Computed values

Q: What does LDA give for Si5C3Ge2 (space group #119) (remark: doubtful: it includes the strain energy of another functional's geometry)?
A: The E_form is 0.2 eV atom⁻¹.

Q: What does PBEsol give for zinc-blende GaBi (space group #216) (-1.6% uniaxial strain along [001])?
A: The cell volume per atom is 32 Å³ per atom.

Task: estimate the rev-vdW-DF2 result for WCrS2Se2 (space group #156).
Answer: cell volume per atom 18 Å³ per atom

Q: What does GFN1-xTB (tight binding) give for Ge7C (space group Amm2)?
A: The cell volume per atom is 21 Å³ per atom.

Task: estimate the PBEsol result for NaLiMn2O4 (space group P2) (-1% uniaxial strain along [001]).
Answer: cell volume per atom 10 Å³ per atom

Task: estimate the PBEsol result for AuCuIn8 (space group C222).
Answer: maximum distance from Cu to its first-shell neighbors 2.735 Å

Q: What does MACE-MPA-0+D3(BJ) (machine-learned potential) give for Cu2InAlO4 (space group #164) (+1.2% uniaxial strain along [1-100]) (remark: without LO-TO splitting)?
A: The ω_max(Γ) is 731 cm^-1.

Q: What does PET-OMat-S (machine-learned potential) give for MnGa4 (space group #229) (+2.4% biaxial strain in the (001) plane)?
A: The cell volume per atom is 18 Å³ per atom.

Q: What does PBEsol give for CdSnO3 (space group R32)?
A: The cell volume per atom is 13 Å³ per atom.

Q: What does PBEsol give for Pb3SnC2 (space group #164)?
A: The cell volume per atom is 24 Å³ per atom.

Q: What does PBEsol give for In3BP4 (space group #215) (at 1.5 GPa)?
A: The cell volume per atom is 21 Å³ per atom.

Task: estimate the PBEsol result for monoclinic CoGe (+1.2% biaxial strain in the (001) plane).
Answer: density of states N(E) averaged over approximately EF ± 0.2 eV 0.580 states/eV per atom, strain energy per atom 3.563 meV atom⁻¹ and mean in-plane stress σ∥ (positive = tensile) 3.793 GPa

Task: estimate the PBE result for Li2TaNbO6 (space group R-3) (remark: doubtful: it includes the strain energy of another functional's geometry).
Answer: E_form -2.7 eV atom⁻¹

Q: What does PBEsol give for Ca2ZnO2Cl2 (space group #139) (at 10 GPa)?
A: The conduction-band effective mass is 0.60 mₑ.

Task: estimate the SevenNet-l3i5 (machine-learned potential) result for B2 RuGa.
Answer: aggregate compressional wave velocity VP 4.921 km s⁻¹, polycrystalline transverse sound velocity 1.838 km s⁻¹ and ΘD (elastic) 257.8 K

Q: What does MACE-MPA-0 (machine-learned potential) give for MgRuO3 (space group R-3) (remark: doubtful: it relaxed to a cell whose proportions differ from the given one's by over 8%; without LO-TO splitting)?
A: The ω_max(Γ) is 543 cm^-1.

Task: estimate the PBE+rVV10L result for Fe2IrNi5 (space group #139) (at 8 GPa).
Answer: net magnetic moment μ 1.2 μB/atom

Q: What does PBEsol give for Ga2Al3As3Sb2 (space group #160) (+3% biaxial strain in the (11-20) plane)?
A: The out-of-plane strain normal to (11-20) is -1.713 %.

Q: What does GFN1-xTB (tight binding) give for a 2D form of NbSe2 (+2% biaxial strain in its plane)?
A: The lowest zone-centre optic mode frequency (negative when imaginary) is 107.7 cm^-1.

Q: What does SevenNet-0+D3(BJ) (machine-learned potential) give for Sc2GaAlO6 (space group #8)?
A: The bulk modulus B is 160 GPa.

Q: What does PBEsol give for GaN (space group #194)?
A: The bulk modulus B is 220 GPa.
As measured, GaN (P63mc) has a bulk modulus of 180 GPa.

Q: What does PBE give for CuAu-ordered GaAs0.5P0.5 (space group #115) (+3% biaxial strain in the (001) plane)?
A: The out-of-plane strain normal to (001) is -2.554 %.

Q: What does r2SCAN+D4 give for In3AlAs3Bi (space group #38)?
A: The bulk modulus B is 54 GPa.

Q: What does PW91 give for In2NAs (space group #156)?
A: The E_form is 0.1 eV atom⁻¹.